Computed values

We ran rev-vdW-DF2 on tricarbonyl(1,3-cyclohexadiene)ruthenium adsorbed on Ru(0001), with a quarter layer of O in hcp hollows (2×2) (molecularly adsorbed at 0.99 per nm²) and found that its shortest bond from adsorbate Ru to surface Ru is 2.73 Å.
We ran RPBE + Boltzmann transport on Pd2B (Pnnm, No. 58) (remark: the same calculation in r2SCAN missed its lab check) and found that its phonon-limited resistivity at 373 K (along a) is 13.9 μΩ cm, its phonon-limited resistivity at 373 K (along b) is 10.4 μΩ cm, its phonon-limited resistivity at 373 K (along c) is 30.4 μΩ cm and its phonon-limited resistivity at 373 K (averaged over directions) is 14.9 μΩ cm.
We ran RPBE on a Si dangling bond (backed by two Si and one Ge, a model of the Pb1 centre) near the interface of SiO2 on strained Si0.75Ge0.25(001), lattice-matched in-plane to Si (1.0 Å into the Si0.75Ge0.25 from interface 1, total charge 0, reaction: Si-H + H2O → Si-OH + H2) (remark: one path at one site in one model; the products have a lower arrangement; not checked against measurements) and found that its reverse barrier is 1.32 eV and its reaction energy (final less initial state) is 0.65 eV.
When the etch step F2(g) → F (on a further Si) + F (on its neighbour Ge and the site's own Ge), with the surface's Ge-Ge (the named bond) parted (the first reaction of F2 near the Ge-Ge back bond of (*Ge)2(*SiH)GeH) on Si0.5Ge0.5(100)-(2×1), with one H on each dimer atom (1.22 nm² cell) is calculated with ωB97M-V//r2SCAN+rVV10 (remark: not checked against measurements; one random arrangement of the alloy), the reaction energy (from the separated reactants to the product) is -5.20 eV.
When the etch step (*Si)GeBr3 + HF(g) → *SiH + GeBr3F(g) (HF breaking the last Ge-Si back bond) on Si(111) with one H bonded to every outermost Si atom (in-plane supercell area: 1.15 nm2) is calculated with RPBE//r2SCAN+rVV10 (remark: r2SCAN+rVV10 missed its lab check on barriers; a lower path may exist), the activation barrier (from the adsorbed state) is 2.31 eV, the transition-state energy (relative to the separated reactants) is 2.26 eV and the reverse barrier (from the adsorbed products) is 2.42 eV.
When gaseous Ga(CH2SiMe3)Cl2 (name: dichloro(trimethylsilylmethyl)gallium) is calculated with PBE0-D3(BJ)//ωB97X-D3(BJ), the vertical ionization energy is 9.81 eV.
We ran HSE06 on r2SCAN geometries on an O atom (bonded to 2 Ga; to 3 Ga without the defect; 2.01 Å from the defect) at an O vacancy (charge +2; the missing O was bonded to 4 Ga; nearest metals Ga at 2.2 Å, Ga at 2.2 Å, Ga at 2.5 Å, Ga at 2.7 Å and Ga at 3.5 Å) in amorphous In-Ga oxide (In:Ga = 1:5) (remark: such values missed their lab check; a learned potential made the glass) and found that its quadrupole coupling C_Q of ¹⁷O is 5.75 MHz.
We ran r2SCAN+rVV10 on HfO2, polar orthorhombic Pca21 structure, O sublattice 6.25% vacant with no charge compensation (stress: 0, cell: Hf32O60, polarization switching: homogeneous, path: via tetragonal) and found that its volume per cation site (at the transition state) is 32.87 Å³ and its calculated band gap (at the transition state) is 0.94 eV.